Computed values

Task: estimate the HSE06 result for AgKPRb [P21/m, monoclinic].
Answer: calculated widest band gap in the vicinity of the Fermi level 1.808 eV and calculated E_gap (HOMO-LUMO) 1.808 eV

Task: estimate the HSE06 result for palladium at the nickel position in Ca4NiO6 [R-3c, rhombohedral] (on 1 of 4 sublattice sites).
Answer: calculated widest band gap in the vicinity of the Fermi level 3.021 eV and calculated E_gap (HOMO-LUMO) 3.021 eV